Simulation summary

According to PBEsol, TiNb2TaSi4 (Pmm2) has a volume of 15.3 Å³/atom.
According to r2SCAN-L, MnIrCoGe (F-43m) has a volume of 13.2 Å³/atom.